DFT results

When Mo(C6H6)2 adsorbed on a full inhibitor layer of aniline (bound by aniline → C6H6N* + ½ H2; 2.7 per nm²), less one molecule per cell, on bare W(110) (1.48 nm² cell) is calculated with rev-vdW-DF2//r2SCAN+rVV10 (remark: not checked against measurements; a structure isn't fully relaxed), the adsorption energy of the intact molecule, negative when bound is -0.83 eV.
When the reaction Ru(PhEt)(Et-chd·H)* + H2 → Ru(Et-chd·H)(H2)* + PhEt (with further changes of bonds) on amorphous HfO2 with 6.7 OH per nm², carrying the product of O-H* + Ru(PhEt)(Et-chd) → O-Ru(PhEt)(Et-chd·H)* (1.19 nm² cell) is calculated with rev-vdW-DF2//r2SCAN+rVV10 (remark: not checked against measurements; a lower path may exist; one patch of a glass that a learned potential made; the precursor's own reaction is doubtful; the saddle covers only part of the step), the barrier height measured from the adsorbed state is 1.23 eV and the ΔE‡ relative to the separated reactants is 1.08 eV.